DFT results

intermetallic Ag2Cu7 [C2/m, no. 12], neutral Cu vacancy (next to 3 Ag and 9 Cu), 27-atom supercell by DFT-PBEsol => density of electronic states g(E) within roughly 0.4 eV on either side of the Fermi level 0.299 states/eV per atom
NbW2Mo5 [I4/mmm], neutral Mo vacancy (next to 8 Mo), 32-atom cell, from the pure elements by DFT-r2SCAN => formation energy 3.93 eV
Cr2Ti3CN4 [R3m], V substituting for Ti (site 3 of 3), 1 in 12 by SevenNet-l3i5 (machine-learned potential) => substitution energy 0.86 eV
TaSn3S6Se2 [Pm] by DFT-r2SCAN (remark: doubtful: it includes the strain energy of another functional's geometry) => enthalpy of formation -0.62 eV atom⁻¹
magnesium indium vanadium chloride MgInVCl6 [P312, no. 149], neutral vanadium self-interstitial, 27-atom supercell by DFT-HSE06 => density of electronic states g(E) within roughly 0.4 eV on either side of the Fermi level 0.107 states/eV per atom, spin polarization P close to the Fermi level 95.38 %, total spin magnetic moment of the cell 11 μ_B, maximum local spin moment 2.505 μ_B
CrNi4 [I4/m], (001) surface, 3.4 Å film by MEAM (force field) => E_surf 1.93 J/m²
CaOCl [C2/m, no. 12] by vdW-DF-C09 => average volume per atom 18.8 Å3/atom
CsGeO6I [P312, no. 149], neutral H interstitial, 27-atom supercell by DFT-PBEsol => total spin magnetic moment of the cell 1 μ_B, maximum local spin moment 0.164 μ_B
intermetallic MnPt3Cu [Cmcm, no. 63], (010) face, film 9.2 angstroms in thickness by DFT-r2SCAN (remark: not the ground state) => magnetic moment per atom 0.89 μ_B/atom
HfAgCuIn [F-43m], (110) surface, 6.9 Å film by r2SCAN+SOC => density of electronic states g(E) within roughly 0.2 eV on either side of the Fermi level 0.667 states/eV per atom
rubidium tungsten chloride RbWCl6 [R-3m, no. 166], (11-20) face, film 4.7 angstroms in thickness by DFT-HSE06 => density of electronic states g(E) within roughly 0.2 eV on either side of the Fermi level 0.698 states/eV per atom
W3Mo2S5Se5 [Cm], sheet, 2 layers by HSE06+D3(BJ) => conduction-band effective mass 0.37 m_e